[DD-RSH-CAM+SOC] RbCs3Te2 (P-4m2, #115), +1.5% biaxial strain in (001), no Poisson relaxation: calculated minimum direct energy gap = 3.454 eV
[HSE06] HgCd2MgS4 (I-42m, #121), +1% biaxial strain in (001), no Poisson relaxation: calculated minimum direct energy gap = 2.102 eV
[r²SCAN+rVV10] calcite (calcium carbonate): calculated minimum direct energy gap = 5.863 eV
[HISS+SOC] Al2PSb (R3m, #160): calculated minimum direct energy gap = 1.385 eV